When C₁₀H₁₀Br₄ (space group No. 14) is calculated with r2SCAN+D3(BJ), the lowest optical phonon at the zone centre (negative if imaginary) is 27.89 cm⁻¹.

When Cd₇HgS₇Se (space group No. 160) is calculated with Stillinger-Weber (force field), the lowest optical phonon at the zone centre (negative if imaginary) is 29.73 cm⁻¹.

When Ag9Pt (space group Pmmm) is calculated with GFN1-xTB (tight binding), the lowest optical phonon at the zone centre (negative if imaginary) is 25.06 cm⁻¹.

We ran rev-vdW-DF2 on Zn₂Sc₂S₂Se₃ (space group No. 164) and found that its lowest optical phonon at the zone centre (negative if imaginary) is -77.74 cm⁻¹.

When ScAuS2 (space group R-3m) is calculated with PET-OMat-S (machine-learned potential), the lowest optical phonon at the zone centre (negative if imaginary) is -62.43 cm⁻¹.

When the Ti-Mo-Pd compound Ti₂MoPd (space group No. 123) is calculated with MACE-MPA-0 (machine-learned potential), the lowest optical phonon at the zone centre (negative if imaginary) is 123.6 cm⁻¹.

When Ni3CuAl2 (space group P3m1) is calculated with EAM (force field) (remark: doubtful: it relaxed to a cell whose proportions differ from the given one's by over 8%), the lowest optical phonon at the zone centre (negative if imaginary) is 37.75 cm⁻¹.

We ran PBEsol on the Sc-Cu-Li compound Sc₃Cu₂Li (space group No. 123) and found that its lowest optical phonon at the zone centre (negative if imaginary) is 85.46 cm⁻¹.